Computed values

crystal & symmetry & case & functional & remark & calculated bandgap [eV] & experiment \\
\hline
orthorhombic perovskite sodium metaantimonate & - & - & DD-RSH-CAM with spin-orbit coupling & - & 4.44 & NaSbO3 (ilmenite, R-3): band gap 3.6 eV \\
Ru$_2$CaGe$_2$ & I4/mmm & - & r²SCAN & - & 0.00 & - \\
Ta$_2$Zr$_3$Nd & Pm & spin-restricted & r²SCAN & 4f levels left out & 0.00 & - \\
Os$_2$Tc$_2$Ti$_3$Sb$_2$ & R$\bar{3}$m & - & r²SCAN & - & 0.00 & - \\